GaGe₄La₂Pt₃ (P-4m2, no. 115); r2SCAN; ρ: 10.3 g/cm3